Calculated properties

| formula | case | theory | remark | decadic logarithm of the barrier-crossing frequency per vacant site in s⁻¹ from the gas at 1 Torr and 25 °C | decadic logarithm of the barrier-crossing frequency per vacant site in s⁻¹ from the gas at 1 Torr and 250 °C | decadic logarithm of the barrier-crossing frequency per vacant site in s⁻¹ from the gas at 1 Torr and 600 °C | log₁₀ of the surface reaction rate constant k (s⁻¹) from the adsorbed state at 25 °C | log₁₀ of the surface reaction rate constant k (s⁻¹) from the adsorbed state at 250 °C | log₁₀ of the surface reaction rate constant k (s⁻¹) from the adsorbed state at 600 °C |
|---|---|---|---|---|---|---|---|---|---|
| α-cristobalite SiO2(101) surface with 4.9 single silanols/nm² | etch step (*O)3SiF + H2O(g) → (*O)2SiF(OH) + *OH (H2O breaking the Si-O back bond; biaxially strained by -2%), in-plane cell area of 1.57 nm² | transition-state theory on HSE06-D3(BJ)//r2SCAN+rVV10 with a CCSD(T) cluster correction | r2SCAN+rVV10 missed its lab check on barriers; a higher saddle may lie on the way | -21.0 | -11.2 | -5.9 | -20.7 | -6.8 | 0.6 |